Calculated properties

- Mg$_{14}$CdZnO$_{16}$ in No. 47, calculated at 300 K: r2SCAN meta-GGA κ$_{L}$ 16 W/m-K, lattice thermal conductivity without isotope scattering 17 W/m-K, lattice thermal conductivity of a polycrystal with 100 nm grains 7.6 W/m-K, phonon thermal diffusivity D$_{ph}$ 5.0 mm²/s, isochoric heat capacity Cv 3.28 MJ/(m³ K), anharmonic phonon linewidth as a percentage of phonon frequency (weighted by heat capacity) 1.3